Simulation summary

[PET-OMat-S (machine-learned potential)] Np2S5 [P42/nmc] (remark: without LO-TO splitting): top optical phonon = 277 cm-1